Compound & Symmetry & Case & Method & Remark & Result \\
\hline
Y4SnSbSe2 & P2/m & - & LDA & - & D(E) averaged from about 0.4 eV below to about 0.4 eV above EF 0.307 states/eV per atom \\
intermetallic Nb6WRh & I4/mmm & - & r²SCAN & - & D(E) averaged from about 0.4 eV below to about 0.4 eV above EF 0.745 states/eV per atom \\
2H-niobium(IV) selenide & - & point defect Al_Nb, 1 in every 8 substituted & optB88-vdW & doubtful: the cells may differ in a second way, such as a distortion that only some of them made, so their differences needn't come from the stated change & D(E) averaged from about 0.4 eV below to about 0.4 eV above EF 0.665 states/eV per atom \\
AgSbSe3 & C2/m & neutral Sb vacancy, 30-atom cell & vdW-DF2 & - & D(E) averaged from about 0.4 eV below to about 0.4 eV above EF 0.497 states/eV per atom \\
CuGePS & R3m & - & PBEsol & - & D(E) averaged from about 0.4 eV below to about 0.4 eV above EF 0.124 states/eV per atom \\
WRu5Al4 & P4/mmm & neutral Ru vacancy (site 2 of 3), 40-atom cell & r²SCAN & - & D(E) averaged from about 0.4 eV below to about 0.4 eV above EF 0.655 states/eV per atom \\
intermetallic HfNi4Au & F-43m & point defect Co_Ni, 1 in every 16 substituted & r2SCAN+rVV10 & - & D(E) averaged from about 0.4 eV below to about 0.4 eV above EF 0.696 states/eV per atom; spin polarization P close to the Fermi level -20.83 %; total spin moment per cell 3.31 μB; maximum atom-resolved spin moment 1.595 μB \\
V2Ru3Ir3 & Pm & neutral Ir vacancy (site 2 of 3), 32-atom cell & HSE06 & - & D(E) averaged from about 0.4 eV below to about 0.4 eV above EF 0.680 states/eV per atom \\
Ca2CoCuO4 & Cmmm & - & WC & - & D(E) averaged from about 0.4 eV below to about 0.4 eV above EF 0.487 states/eV per atom; spin polarization P close to the Fermi level -53.51 %; maximum atom-resolved spin moment 2.299 μB \\
Sc4AsTe3 & Cmmm & point defect Al_As, 1 in every 4 substituted & HSE06 & - & D(E) averaged from about 0.4 eV below to about 0.4 eV above EF 0.408 states/eV per atom \\
Ge5Si5C2 & P1 & neutral Ge vacancy (site 1 of 5), 48-atom cell & r2SCAN+SOC & - & D(E) averaged from about 0.4 eV below to about 0.4 eV above EF 0.133 states/eV per atom \\
YRuGa5 & P4/mmm & neutral Ru-on-Y antisite, 28-atom cell & HSE06 & - & D(E) averaged from about 0.4 eV below to about 0.4 eV above EF 0.367 states/eV per atom \\
intermetallic BaCaAu2 & P4/mmm & - & LDA & - & D(E) averaged from about 0.4 eV below to about 0.4 eV above EF 0.652 states/eV per atom \\
hafnium(IV) telluride & P-3m1 & -2.4% biaxial strain in the (0001) plane & LDA & - & D(E) averaged from about 0.4 eV below to about 0.4 eV above EF 0.326 states/eV per atom \\
intermetallic Y2ScGa9 & P4/mmm & - & r2SCAN+SOC & - & D(E) averaged from about 0.4 eV below to about 0.4 eV above EF 0.351 states/eV per atom \\
Fe6Co2PtNi & P4mm & Al substituting for Fe (next to 8 Fe), 3.33% Al & optPBE-vdW & - & D(E) averaged from about 0.4 eV below to about 0.4 eV above EF 0.918 states/eV per atom; spin polarization P close to the Fermi level -49.77 %; total spin moment per cell 97.38 μB; maximum atom-resolved spin moment 2.801 μB \\